DFT results

We ran PET-MAD-S 1.6 (machine-learned potential) on CuNb (Pmmn, #59) (remark: doubtful: it relaxed to a cell whose proportions differ from the given one's by over 8%) and found that its energy of formation is 0.1 eV per atom. When Nd2BiO2 (I4/mmm) is calculated with hybrid DFT (HSE06), the volume is 23 Å³ per atom. When LaRu2Si2N (I4/mmm) (+1.5% uniaxial strain along [110]) is calculated with DFT (PBEsol), the lowest optical phonon at the zone centre (negative if imaginary) is 61.11 cm⁻¹. We ran hybrid DFT (HSE06) on chalcopyrite CuAlS2 (I-42d) (-3% biaxial strain in the (110) plane) and found that its lattice constant a is 5.330 Å, its lattice constant c is 10.16 Å, its density is 3.563 g/cm³, its mean distance to the nearest neighbour is 2.249 Å, its shortest distance from Al to its first shell of neighbours is 2.233 Å and its longest distance from Al to its first shell of neighbours is 2.251 Å. When unstrained CuAlS2 (chalcopyrite, I-42d) is measured, a = 5.323, c = 10.44 Å (298 K) and the density is 3.47 g/cm³. We ran DFT (r2SCAN) on WNb₂Si₆ (C222, #21) and found that its resistivity at 300 K is 44 μΩ cm. When ordered Sc₀.₆Ga₀.₂Al₀.₂N (I4mm, #107) is calculated with RS-DDH, the theoretical band gap is 1.3 eV. We ran DFT (r2SCAN) on PtCuW₂ (Pmmm, #47) and found that its density is 17.86 g/cm³, its mean distance to the nearest neighbour is 2.608 Å, its lattice constant a is 2.675 Å, its lattice constant b is 4.075 Å, its lattice constant c is 5.343 Å and its mean distance from the Cu site to its 12 nearest neighbours is 2.724 Å. When ordered NaBa₀.₅Sr₀.₅Bi (P4̄m2, #115) is calculated with HISS, the mean electron mass is 0.16 electron masses. We ran WC on HfPdNi2Ge2 (P4mm) (+3% biaxial strain in the (001) plane, other dimensions held) and found that its density of states within about 0.2 eV of the Fermi level is 1.023 states/eV per atom. We ran DFT (PBEsol) on ordered Ba₀.₅Sr₀.₅PbO₂ (P4/mmm, #123) and found that its energy of formation is -1.9 eV per atom. When CaHOF (R3m) (-0.8% biaxial strain in the (0001) plane) is calculated with SevenNet-l3i5 (machine-learned potential), the energy relative to the unstrained cell is 0.672 meV/atom and the mean in-plane stress, positive in tension is -0.977 GPa. When Sc2HfTe4 (Cmmm) (+1% biaxial strain in the (001) plane) is calculated with DFT (PBEsol), the density of states within about 0.2 eV of the Fermi level is 0.579 states/eV per atom, the energy relative to the unstrained cell is 1.890 meV/atom and the mean in-plane stress, positive in tension is 1.099 GPa. We ran hybrid DFT (HSE06) on Tl₂YLaTe₂S₂ (P2/m, #10) (remark: doubtful: it includes the strain energy of another functional's geometry) and found that its energy of mixing from LaYTl2S4 and LaYTl2Te4 in the P2/m structure is 76.19 meV/atom. When ZrTaNb2N4 (P3m1) is calculated with MACE-MPA-0 (machine-learned potential), the elastic constant C44 is 156.8 GPa, the Poisson's ratio (Hill average) is 0.277, the longitudinal speed of sound in a polycrystal is 7.590 km/s, the transverse speed of sound in a polycrystal is 4.213 km/s and the elastic Debye temperature is 626.0 K. When CdRh₅ (P4/mmm, #123) (+1.2% [110] uniaxial strain) is calculated with hybrid DFT (HSE06), the theoretical band gap is 0.0 eV. When ordered Zr₀.₅Ti₀.₂₅Hf₀.₂₅N (I4/mmm, #139) is calculated with DFT (PBEsol), the elastic constant C33 is 587.5 GPa, the elastic constant C44 is 131.2 GPa, the Poisson's ratio (Hill average) is 0.246, the longitudinal speed of sound in a polycrystal is 7.592 km/s, the transverse speed of sound in a polycrystal is 4.404 km/s and the elastic Debye temperature is 651.0 K. When zinc selenide (ZnSe) (+1.5% [001] uniaxial strain) is calculated with DFT-LDA (remark: doubtful), the static permittivity is 10. As measured, unstrained ZnSe (zincblende, F-43m) has a static permittivity of 9.2. We ran DFT (PBEsol) on ordered AlP₀.₂As₀.₈ (I4̄m2, #119) (remark: without LO-TO splitting) and found that its top optical phonon is 428 cm⁻¹. When KNaNb2O6 (R3m) is calculated with DFT (PBEsol), the theoretical smallest direct gap is 2.216 eV. When Ga₂Y₄O (I4/mmm, #139) is calculated with DFT (PBEsol), the lowest optical phonon at the zone centre (negative if imaginary) is 83.94 cm⁻¹. When VW₂Ta₃ (P4/mmm, #123) is calculated with DFT-LDA, the density of states within about 0.2 eV of the Fermi level is 0.981 states/eV per atom. We ran DFT (r2SCAN) on ZrAsSe (C2/m, #12) and found that its volume is 21 Å³ per atom. When CaCdO2 (P3121) (on the lattice of SrCdO2) is calculated with DFT (PBEsol), the static permittivity is 13. When MnPtTe₄ (P2/m, #10) is calculated with DFT (PBEsol) (remark: not the ground state), the density of states within about 0.2 eV of the Fermi level is 0.447 states/eV per atom, the spin polarisation near the Fermi level is 22.15 % and the largest spin moment on one atom is 3.335 μB. We ran r2SCAN+D3(BJ) on gold(I) cyanide (AuCN) (P6mm, #183) and found that its lattice constant a is 3.344 Å, its density is 7.538 g/cm³ and its mean distance to the nearest neighbour is 1.416 Å. Measurements on AuCN (P6mm) find a = 3.395, c = 5.08 Å (hexagonal) and a density of 7.12 g/cm³ (hexagonal). When ScInO₂ (R3̄m, #166) is calculated with DFT-LDA, the density of states within about 0.2 eV of the Fermi level is 0.257 states/eV per atom and the mean Fermi velocity is 4.160 10⁵ m/s. When ordered Si₀.₅Ge₀.₅ (Fmmm, #69) (at a pressure of 1 GPa) is calculated with PET-OMAD-S (machine-learned potential), the lowest optical phonon at the zone centre (negative if imaginary) is 105.9 cm⁻¹. When 2H-tungsten ditelluride (-0.8% [0001] uniaxial strain) is calculated with r2SCAN+rVV10, the lowest optical phonon at the zone centre (negative if imaginary) is 22.96 cm⁻¹. When Cd4SSeTe2 (R3m) (+0.5% biaxial strain in the (0001) plane) is calculated with DFT (r2SCAN), the volume is 31 Å³ per atom. When FePt2Ni (P4/mmm) (-2.25% uniaxial strain along [001]) is calculated with OFR2, the net moment is 1.2 μB per atom. We ran PET-OMat-S (machine-learned potential) on Ga₂IrSc (Cmcm, #63) and found that its energy of formation is -0.7 eV per atom. We ran MACE-MPA-0 (machine-learned potential) on Ti₂In₂O₇ (C2/m, #12) (-2% biaxial strain parallel to (001)) and found that its volume is 14 Å³ per atom.